Computed values

r2SCAN meta-GGA run on KPt3(CN)7 (C2) finished: volume = 18.7 Å³/atom
HSE06 hybrid DFT run on Ag4BrCl3 (Pm-3m) finished: formation energy = -0.57 eV/atom
r2SCAN+rVV10 run on Na2BeSe2 (Ibam) finished: magnetic moment = 0.00 μB/atom
r2SCAN meta-GGA run on GaZr2(PO4)3 (R-3c) finished: formation energy = -2.78 eV/atom
r2SCAN+rVV10 run on HfTiCl4 (Pmmn) finished: calculated least direct gap = 0.97 eV
r2SCAN meta-GGA run on Ca2AuIn (P4/mmm) finished: calculated band gap = 0.00 eV
DFT (PBEsol) run on LaBC5 (Amm2) finished: rise of pressure for each kelvin at fixed volume and 300 K by PBEsol = 2.18 MPa/K
HSE06 hybrid DFT run on CaTe2 (Pa-3) finished: calculated band gap = 2.59 eV
DD-RSH-CAM with spin-orbit coupling run on InSbO4 (indium antimonate) (I41md) finished: calculated band gap = 3.58 eV
r2SCAN+rVV10 run on KHgAs (Cmcm) finished: density = 5.58 g/cm³, energy above competing phases = 62 meV/atom, cohesive energy = 1.96 eV/atom
r2SCAN+D4 run on lautite (CuAsS) (Pnma) finished: magnetic moment = 0.00 μB/atom
PET-MAD, in a cluster expansion on structures that the potential relaxed and DFT didn't run on BaMg2Au2 (I4/mmm), pair: Au Mg (remark: or higher) finished: disordering temperature by a learned potential's cluster expansion = 4000 K, temperature of full disorder by a learned potential's cluster expansion = 4000 K